DFT results

## Sc3As2S [Immm]
r2SCAN meta-GGA results
C44: 53.1 GPa
C55: 89.8 GPa
C66: 54.1 GPa

## K₈Sb₂Se [Immm]
r2SCAN+rVV10 results
theoretical band gap: 0.9 eV

## CaSn3Te4 [Cmmm]
r2SCAN+rVV10 results
ΔE_f: -0.7 eV/atom

## Ta₂Cr₂O₁₁ [R3̄m]
r2SCAN+rVV10 results
theoretical derivative of the smallest direct gap with respect to ln V: 0.31 eV
B: 24.8 GPa

## Al₃MoSc₂ [R3̄m]
r2SCAN meta-GGA results
bulk modulus: 113 GPa

## Ga₂InLa₂ [C2/m]
r2SCAN meta-GGA results
La 5d orbital occupancy per atom: 2.1
occupied La 5d band center relative to the Fermi level: -1.77 eV
La 4f orbital occupancy per atom: 0.1
occupied La 4f band center relative to the Fermi level: -1.32 eV
In 5s orbital occupancy per atom: 1.0
occupied In 5s band center relative to the Fermi level: -6.03 eV

## Cd₂CaP₂ [P3̄m1]
r2SCAN shifted to the HSE06 gap results
zero-frequency electronic refractive index: 3.12
high-frequency dielectric constant ε_∞: 9.72
n at 589 nm: 3.66
static electronic birefringence: 0.002
birefringence at 589 nm: 0.006
direct absorption edge (α = 1 μm⁻¹): 1.66 eV

## NbTa₁₄Hf [Cmmm]
r2SCAN meta-GGA results
volume per atom: 18 Å^3/atom

## Ag₂Pt₇Y₃ [R3̄m]
r2SCAN meta-GGA results
reflectance dip wavelength: 650 nm
reflectivity at the dip wavelength: 58 %

## Au₃Pt₃Hf₂ [R32]
r2SCAN meta-GGA results
remark: metallic, and in good metals electrons carry most of the heat
B/G: 3.82
longitudinal wave velocity: 3.84 km s⁻¹
transverse acoustic velocity: 1.69 km s⁻¹
average sound velocity: 1.91 km s⁻¹
Debye temperature: 219 K
minimum phonon thermal conductivity: 0.60 W m-1 K-1

## InPdRuSc [F4̄3m]
r2SCAN meta-GGA results
Sc 3d contribution to N(E_F) in states per eV per Sc atom: 0.25
Ru 4d contribution to N(E_F) in states per eV per Ru atom: 0.35
Pd 4d contribution to N(E_F) in states per eV per Pd atom: 0.18
In 5s contribution to N(E_F) in states per eV per In atom: 0.008
In 5p contribution to N(E_F) in states per eV per In atom: 0.20

## C8H6Br2O2 [P21/c]
HSE06 hybrid DFT results
theoretical minimum direct energy gap: 4.08 eV
theoretical E_gap with SO coupling: 3.98 eV

## ordered Rb₁.₅K₀.₅F₃ [C2/m]
r2SCAN meta-GGA results
effective mass of holes along c*: 1.3 m_e

## HgCs₄As₂ [R3̄m]
r2SCAN+rVV10 results
bulk modulus: 14 GPa

## Cr₁₃Mo₃ [Amm2]
r2SCAN meta-GGA results
volume per atom: 13 Å^3/atom

## C₁₁H₁₄N₂O₄S [P2₁]
HSE06 hybrid DFT results
theoretical minimum direct energy gap: 4.23 eV
theoretical E_gap with SO coupling: 4.06 eV